## tetragonal Pd5TaMg4 [P4/mmm]
DFT-r2SCAN results
bulk modulus: 120 GPa

## rhombohedral Fe2MgCu3O8 [R-3m]
r²SCAN+U results
bulk modulus: 189 GPa

## cubic FeBiBa2O6 [Fm-3m]
r²SCAN+U results
bulk modulus: 141 GPa

## trigonal MoWSeS3 [P3m1]
r²SCAN+rVV10 results
bulk modulus: 57 GPa